Within DFT-HSE06, Cl on O's site in a stack of amorphous Al<sub>2</sub>O<sub>3</sub> between Mo(110) electrodes (site in the amorphous Al<sub>2</sub>O<sub>3</sub> film with 3 Al bonds, 9.0 Å from the electrode's outermost plane at interface 2, 8.9×10¹³ cm⁻²) (remark: one site in one model; the defect moves or rebonds away from this site; includes a wider rearrangement of the stack; a lone defect's would differ; not checked against measurements) is found to have an E<sub>form</sub> (E<sub>F</sub> = electrode Fermi level, μ referenced to molecular Cl<sub>2</sub> and O<sub>2</sub>) of 3.58 eV.
Si on Hf's site in a stack of amorphous HfO2 between TaN(001) electrodes with 4.8 more O per nm² (3.0 Å from the electrode's outer plane at interface 1, at a site bonded to 1 N + 6 O, 8.0×10¹³ per cm²) was studied in LAK (remark: one site in one model; includes a wider rearrangement of the stack; not checked against measurements), where its energy of formation with respect to silicon and hexagonal close-packed hafnium, evaluated at the electrode Fermi level equals 3.35 eV.
Within LAK, Al on Hf's site in a stack of amorphous HfO<sub>2</sub> between TiN(001) electrodes with 5.2 more O per nm² (site in the amorphous HfO<sub>2</sub> film with 7 O bonds, 9.4 Å from the electrode's outermost plane at interface 2, 8.6×10¹³ cm⁻²) (remark: one site in one model; includes a wider rearrangement of the stack; not checked against measurements) is found to have an E<sub>f</sub>(E<sub>F</sub> = electrode Fermi level) vs. fcc Al and hcp Hf of 2.74 eV.